gas-phase dissociative ionization e⁻ + Co(vtms)(CO)(NO) → Co(CO)(NO)⁺ + SiMe3(vinyl) + 2 e⁻, vtms: vinyltrimethylsilane; ωB97M-V//ωB97X-D3(BJ) (remark: not checked against measurements; spin-contaminated); thermochemical threshold energy at 0 K 8.65 eV
amorphous multicomponent oxide with In, Ga and Zn cations in a mole ratio of 5:1:6, Ga atom (bonded to 4 O; 2.80 Å from the defect) at interstitial H (charge -1; as a hydroxyl; nearest metals In at 2.7 Å, Zn at 2.7 Å, Ga at 2.8 Å, Zn at 2.8 Å and Zn at 3.3 Å); LAK on r2SCAN geometries (remark: such values missed their lab check; a learned potential made the glass; it may ionize in a larger cell; metals trap two of the electrons, and in HSE06 such forms are almost never as stable as charge +1); quadrupole coupling C_Q of ⁷¹Ga 17.7 MHz
O-site vacancy near the SiO$_{2}$ (nitrided)/SiC (4H, polar faces) interface, 5.6 Å into the amorphous SiO2 from interface 1, the Si face, (0001), of 4H-SiC against nitrided SiO2, total charge 0, reaction: Si-Si + HF → Si-F + H-Si; r2SCAN+rVV10 (remark: one path at one site in one model; may include a change elsewhere in the stack; more than one step, with one saddle converged; not checked against measurements); energy of the transition state relative to the neutral site alone and HF in the gas 0.91 eV
MoSi$_{2}$N$_{4}$ homobilayer, layers parallel, in the stacking midway between AbBcBbA BcCaCcB and AbBcBbA CaAbAaC, P$_{⊥}$ = 2 GPa, sites bottom → top, anions uppercase; r2SCAN+rVV10 (remark: not checked against measurements); energy (enthalpy) relative to AbBcBbA BcCaCcB stacking 19.39 meV per unit cell; interlayer spacing between the facing atomic planes 2.916 Å